With HSE, we obtain for TlCu3Se2 [C2/m] a computed band gap of 0.9 eV. Calculations on GaIn2P3 [P3m1] (-2.25% biaxial strain in the (0001) plane) with HSE yield a computed band gap of 1.5 eV. Calculations on Pt10RhIr [I4/mmm] (at 1.5 GPa) with HSE yield a computed band gap of 0.0 eV. With HSE, we obtain for Ir3Rb2CsO6 [Cm] a computed band gap of 3.3 eV. With HSE, we obtain for LiNa3Rb2H6 [C2] a computed band gap of 3.9 eV. With HSE, we obtain for PbMn3 [P63/mmc] a computed band gap of 0.0 eV. Calculations on Ga3In4P3As4 [R3m] (-1.5% uniaxial strain along [0001]) with TASK yield a computed band gap of 0.9 eV. With DFT-LDA, we obtain for InYS3 [Pnma] a computed band gap of 1.6 eV. Calculations on PtTeBr2 [P21/m] with DSH yield a computed band gap of 1.9 eV. With HSE, we obtain for InScY2N4 [P4/mmm] (-1% biaxial strain in the (001) plane) a computed band gap of 0.8 eV. With HISS, we obtain for W4La2SiGe3C2 [I4mm] a computed band gap of 0.0 eV. Calculations on MoLi2NaF6 [R-3] with LC-ωPBE yield a computed band gap of 10.7 eV. Calculations on HfBaAs2 [R-3m] with v2-sregTM yield a computed band gap of 0.0 eV. Calculations on Zr2CAs [P63/mmc] (on the lattice of Ti2CAs) with HISS yield a computed band gap of 0.0 eV. With r²SCAN, we obtain for AgY2F8 [C2/m] (on the lattice of La2AgF8) a computed band gap of 0.0 eV. With HSE12, we obtain for Ga2STe2 [Imm2] (at 4 GPa) a computed band gap of 2.1 eV.